First-principles data

Calculations on one Cr atom on free-standing graphene with a single C vacancy under 2% biaxial tensile strain with rev-vdW-DF2 on r²SCAN+rVV10 geometries (remark: not checked against measurements) yield an energy barrier for passing through the monolayer from the landing site of 2.68 eV.

Calculations on one Mo atom on free-standing monolayer 1H-WSe2 with two neighbouring Se vacancies in the upper face with rev-vdW-DF2 on r²SCAN+rVV10 geometries (remark: not checked against measurements; the top is a crossing of two electronic states; from below, a trap on the path costs more to leave; assumes that the spin changes freely; this method shows no barrier at that structure) yield a crossing barrier from the lower face to the upper face, with the landed adatom as initial state of -0.23 eV.

Calculations on one Ir atom on unsupported 1H-MoS$_2$ monolayer at 4% biaxial tensile strain with a closest pair of S vacancies split between the two faces with HSE06+rVV10 on r²SCAN+rVV10 geometries (remark: not checked against measurements; leaving the opening costs more) yield an energy barrier for passing through the monolayer from the landing site of 0.55 eV.

Calculations on one Sr atom on free-standing graphene with a single C vacancy whose 3 rim atoms are replaced by N with rev-vdW-DF2 on r²SCAN+rVV10 geometries (remark: not checked against measurements) yield an energy barrier for passing through the monolayer from the landing site of 6.63 eV.

Calculations on one Sc atom on free-standing graphene with a divacancy whose 4 rim atoms are replaced by O with r²SCAN+rVV10 (remark: not checked against measurements; leaving the opening costs more) yield an energy barrier for passing through the monolayer from the landing site of 0.78 eV and an E$_b$ for penetration through the sheet, from the most stable site of 1.26 eV.

Calculations on one Li atom on suspended graphene with a H-saturated double vacancy, each of its 4 edge atoms bearing one H with r²SCAN+rVV10 (remark: not checked against measurements) yield an energy barrier for passing through the monolayer from the landing site of 0.66 eV.

Calculations on an isolated Rh atom on suspended defect-free graphene, strained 2% biaxially in tension with RPBE on r²SCAN+rVV10 geometries (remark: not checked against measurements) yield an energy barrier for passing through the monolayer from the landing site of 8.26 eV.

With rev-vdW-DF2 on r²SCAN+rVV10 geometries, we obtain for one Sb atom on free-standing monolayer h-BN with a single N vacancy (remark: not checked against measurements) an E$_a$ for penetration of the sheet from above, from the landing site of 6.40 eV and a crossing barrier from the lower face to the upper face, with the landed adatom as initial state of 6.40 eV.

Calculations on Ta/1H-MoS$_2$ free-standing monolayer with one S2 double vacancy, both S atoms of a column removed (one Ta atom) with RPBE on r²SCAN+rVV10 geometries (remark: not checked against measurements) yield an energy barrier for passing through the monolayer from the landing site of 3.81 eV.

Calculations on one V atom on free-standing pristine monolayer 1T-SnS2 with RPBE on r²SCAN+rVV10 geometries (remark: not checked against measurements; assumes that the spin changes freely) yield an energy barrier for passing through the monolayer from the landing site of 2.06 eV and an E$_b$ for penetration through the sheet, from the most stable site of 3.95 eV.

Calculations on lone nickel atom on a free-standing one-layer 1T-TiS$_2$ membrane with two S vacancies, one in each face and as near each other as possible with HSE06+rVV10 on r²SCAN+rVV10 geometries (remark: not checked against measurements; the empty opening is metastable; a trap on the path costs more to leave) yield an energy barrier for passing through the monolayer from the landing site of 0.70 eV.

Calculations on single Ni atom on freestanding pristine monolayer 1H-MoSe$_2$ with r²SCAN+rVV10 (remark: not checked against measurements) yield an energy barrier for passing through the monolayer from the landing site of 1.43 eV.

Calculations on an isolated H atom on suspended pristine monolayer h-BN with HSE06-D3(BJ) on r²SCAN+rVV10 geometries (remark: r2SCAN+rVV10 missed the one such barrier measured; bonds of the sheet break open; the atom probably desorbs more easily than it passes; partly strain, at r2SCAN+rVV10's lattice constant) yield an energy barrier for passing through the sheet from the landing site of 3.21 eV.

With HSE06+rVV10 on r²SCAN+rVV10 geometries, we obtain for one Li adatom on freestanding monolayer h-BN with a ring vacancy of six atoms whose 6 edge atoms each bear one H (remark: not checked against measurements) an energy barrier for passing through the monolayer from the landing site of 0.59 eV.

With r²SCAN+rVV10, we obtain for Nb/1H-MoSe$_2$ free-standing monolayer with one Se2 double vacancy, both Se atoms of a column removed (one Nb atom) (remark: not checked against measurements; leaving the opening costs more) an energy barrier for passing through the monolayer from the landing site of 2.27 eV.

Calculations on In single atom on pristine InSe monolayer, free-standing with RPBE on r²SCAN+rVV10 geometries (remark: not checked against measurements) yield an energy barrier for passing through the monolayer from the landing site of 2.13 eV.

Calculations on W single atom on pristine 1T-phase PtSe$_2$ monolayer, free-standing with RPBE on r²SCAN+rVV10 geometries (remark: not checked against measurements) yield an energy barrier for passing through the monolayer from the landing site of 0.74 eV and an E$_b$ for penetration through the sheet, from the most stable site of 1.01 eV.

Calculations on lone iron atom on a free-standing one-layer 1H-MoSe$_2$ membrane with one missing Se atom in the top face with r²SCAN+rVV10 (remark: not checked against measurements) yield an E$_a$ for penetration of the sheet from above, from the landing site of 2.61 eV and a crossing barrier from the lower face to the upper face, with the landed adatom as initial state of 0.63 eV.

Calculations on Mn single atom on pristine GaS monolayer, free-standing with rev-vdW-DF2 on r²SCAN+rVV10 geometries (remark: not checked against measurements; a trap on the path costs more to leave; assumes that the spin changes freely) yield an energy barrier for passing through the monolayer from the landing site of 0.17 eV.

With RPBE on r²SCAN+rVV10 geometries, we obtain for In single atom on pristine 1T-phase ZrS$_2$ monolayer, free-standing (remark: not checked against measurements; may not be converged) an energy barrier for passing through the monolayer from the landing site of 4.77 eV.

Calculations on one Fe atom on suspended single-layer 1H-WS$_2$ with a pair of neighbouring V_S in the upper face with rev-vdW-DF2 on r²SCAN+rVV10 geometries (remark: not checked against measurements) yield an E$_a$ for penetration of the sheet from above, from the landing site of 3.30 eV and a crossing barrier from the lower face to the upper face, with the landed adatom as initial state of 1.49 eV.

Calculations on isolated W atom on free-standing monolayer 1H-MoS$_2$ containing a tilt grain boundary of misorientation angle 21.8° made of 5- and 7-membered rings with S-S homoelemental bonds with r²SCAN+rVV10 (remark: not checked against measurements; the atom falls into the opening, which then holds it; leaving the opening costs more) yield an energy barrier for passing through the monolayer from the landing site of 0.00 eV.

With r²SCAN+rVV10, we obtain for one Ir atom on suspended single-layer 1H-WS$_2$ with a pair of neighbouring V_S in the upper face (remark: not checked against measurements; the highest hop lies on one face, not in the crossing) an E$_a$ for penetration of the sheet from above, from the landing site of 4.07 eV and a crossing barrier from the lower face to the upper face, with the landed adatom as initial state of 1.43 eV.

With HSE06+rVV10 on r²SCAN+rVV10 geometries, we obtain for one Ir atom on free-standing graphene with a divacancy rebuilt as three pentagons and three heptagons (remark: not checked against measurements) an energy barrier for passing through the monolayer from the landing site of 2.10 eV.

With RPBE on r²SCAN+rVV10 geometries, we obtain for one Bi adatom on free-standing monolayer h-BN with a four-atom hole (one N and its three neighbours) whose 6 rim atoms are replaced by O (remark: not checked against measurements; assumes that the spin changes freely) an energy barrier for passing through the monolayer from the landing site of 3.00 eV.

With RPBE on r²SCAN+rVV10 geometries, we obtain for single Ti atom on freestanding 1H-phase MoSe$_2$ monolayer with both Se atoms removed from each of two neighbouring columns (remark: not checked against measurements; leaving the opening costs more) an energy barrier for passing through the monolayer from the landing site of 0.98 eV and an E$_b$ for penetration through the sheet, from the most stable site of 0.87 eV.

Calculations on single Ir atom on Se-deficient freestanding monolayer 1T-HfSe$_2$, one Se atom removed from the top surface with RPBE on r²SCAN+rVV10 geometries (remark: not checked against measurements; may not be converged; leaving the opening costs more) yield an E$_a$ for penetration of the sheet from above, from the landing site of 1.89 eV and a crossing barrier from the lower face to the upper face, with the landed adatom as initial state of 1.22 eV.

With HSE06+rVV10 on r²SCAN+rVV10 geometries, we obtain for one Ag atom on free-standing monolayer GaSe with one Se vacancy in the upper face (remark: not checked against measurements; from below, a trap on the path costs more to leave) an E$_a$ for penetration of the sheet from above, from the landing site of 1.77 eV and a crossing barrier from the lower face to the upper face, with the landed adatom as initial state of 0.70 eV.

With rev-vdW-DF2 on r²SCAN+rVV10 geometries, we obtain for Nb adatom on free-standing single-layer hexagonal BN with a four-atom vacancy (one N plus its three nearest neighbours) whose 6 rim atoms are singly H-terminated (remark: not checked against measurements; a trap on the path costs more to leave; assumes that the spin changes freely) an energy barrier for passing through the monolayer from the landing site of 0.70 eV.

Calculations on lone hafnium atom on a free-standing one-layer 1T-SnS$_2$ membrane with two S vacancies, one in each face and as near each other as possible with RPBE on r²SCAN+rVV10 geometries (remark: not checked against measurements; a trap on the path costs more to leave) yield an energy barrier for passing through the monolayer from the landing site of 1.30 eV.

Calculations on single Ni atom on S-deficient freestanding monolayer 1T-SnS$_2$, one S atom removed from the top surface with rev-vdW-DF2 on r²SCAN+rVV10 geometries (remark: not checked against measurements) yield an E$_a$ for penetration of the sheet from above, from the landing site of 1.34 eV, a crossing barrier from the lower face to the upper face, with the landed adatom as initial state of 2.12 eV and an E$_b$ for penetration through the sheet, from the most stable site of 2.11 eV.

With r²SCAN+rVV10, we obtain for one Au atom on free-standing monolayer 1H-WSe2 with O in place of one Se of the upper face (remark: not checked against measurements) an E$_a$ for penetration of the sheet from above, from the landing site of 4.07 eV and a crossing barrier from the lower face to the upper face, with the landed adatom as initial state of 4.09 eV.